{"formula": "low-density amorphous InGaZnO₄ (5.24 g/cm³)", "case": "Ga atom (with a share of the trapped electrons; neighbours O at 1.85, 1.92 and 1.93 Å; nearest metal Ga at 2.42 Å; 3.63 Å from the defect) at interstitial H (charge -1; as a hydroxyl; nearest metals Zn at 2.5 Å, Ga at 2.7 Å, In at 2.9 Å, Ga at 3.3 Å and Ga at 3.6 Å)", "xc": "DFT (r2SCAN)", "remark": "a learned potential made the glass; metals trap two of the electrons, and in HSE06 such forms are almost never as stable as charge +1; includes a lasting rearrangement of the glass", "gain of s electrons in the atom's sphere (relative to the same atom without the defect)": 0.10}